{"compound": "VSnSe3S", "system": "2D slab", "method": "DFT-PBEsol", "lattice constant a [Å]": 3.448, "lattice constant b [Å]": 6.521, "mean distance to the nearest neighbour [Å]": 2.448, "height between the outermost atoms [Å]": 3.088, "shortest distance from S to its first shell of neighbours [Å]": 2.272, "longest distance from S to its first shell of neighbours [Å]": 2.272}
{"compound": "HfTaTi2Si4", "space_group": "Pmmm", "system": "at 3 GPa", "method": "DFT-PBEsol", "lattice constant a [Å]": 3.599, "lattice constant b [Å]": 4.383, "lattice constant c [Å]": 7.558, "density [g/cm³]": 7.904, "mean distance to the nearest neighbour [Å]": 2.596, "shortest distance from Ta to its first shell of neighbours [Å]": 2.610}
{"compound": "Ge2Si5C5", "space_group": "Cm", "system": "at 8 GPa", "method": "DFT-r2SCAN", "remark": "doubtful: the cells may differ in a second way, such as a distortion that only some of them made, so their differences needn't come from the stated change", "lattice constant a [Å]": 17.79, "lattice constant b [Å]": 2.602, "lattice constant c [Å]": 6.506, "density [g/cm³]": 3.889, "shortest distance from Si to its first shell of neighbours [Å]": 1.792, "longest distance from Si to its first shell of neighbours [Å]": 2.602}
{"compound": "ordered Cd0.8Zn0.2Te", "space_group": "Cm", "system": "-0.5% biaxial strain in the (001) plane", "method": "DFT-PBEsol", "lattice constant a [Å]": 14.89, "lattice constant b [Å]": 4.487, "lattice constant c [Å]": 11.08, "density [g/cm³]": 5.910, "mean distance to the nearest neighbour [Å]": 2.727, "shortest distance from Zn to its first shell of neighbours [Å]": 2.625}
{"compound": "ordered PdGe0.5Si0.5", "space_group": "Pmn21", "system": "-1% biaxial strain in the (100) plane", "method": "DFT-PBEsol", "lattice constant a [Å]": 3.533, "lattice constant b [Å]": 5.631, "lattice constant c [Å]": 6.094, "density [g/cm³]": 8.589, "mean distance to the nearest neighbour [Å]": 2.454, "shortest distance from Si to its first shell of neighbours [Å]": 2.419}
{"compound": "InGaSb2", "space_group": "Cm", "method": "DFT-PBE", "lattice constant a [Å]": 6.415, "lattice constant b [Å]": 5.809, "lattice constant c [Å]": 6.377, "density [g/cm³]": 6.816, "mean distance to the nearest neighbour [Å]": 2.895, "β of the conventional cell [°]": 118.6}
{"compound": "CaGa4O7", "space_group": "C2/c", "system": "+1% biaxial strain in the (001) plane", "method": "DFT-PBE", "lattice constant a [Å]": 13.41, "lattice constant b [Å]": 9.315, "lattice constant c [Å]": 5.649, "density [g/cm³]": 4.200, "mean distance to the nearest neighbour [Å]": 1.896, "shortest distance from Ca to its first shell of neighbours [Å]": 2.341}
{"compound": "TlInV2O8", "space_group": "P-1", "method": "PBE+U", "lattice constant a [Å]": 7.139, "lattice constant b [Å]": 7.156, "lattice constant c [Å]": 7.669}